Computed values

## AuCu$_{15}$Si$_{8}$Se$_{16}$S$_{8}$ in P1, #1
r2SCANh results
theoretical band gap: 1.76 eV